DFT results

amorphous Hf93Ge7 oxide was studied in r2SCAN+rVV10 (remark: a learned potential made the glass; this method failed its lab check; its conductivities tend to be low), where its Allen-Feldman thermal conductivity (100 K) equals 0.404 W/(m K), its Allen-Feldman thermal conductivity (150 K) equals 0.554 W/(m K), its Allen-Feldman thermal conductivity (200 K) equals 0.668 W/(m K), its Allen-Feldman thermal conductivity (250 K) equals 0.752 W/(m K), its Allen-Feldman thermal conductivity (400 K) equals 0.890 W/(m K) and its Allen-Feldman thermal conductivity (500 K) equals 0.933 W/(m K).
amorphous MgSiON (21.2 at.% Mg, 21.2 at.% Si, 46.2 at.% O and 11.5 at.% N) was studied in r2SCAN with HSE06's shift (remark: a learned potential made the glass), where its calculated Tauc gap equals 5.177 eV and its refractive index at 633 nm equals 1.690.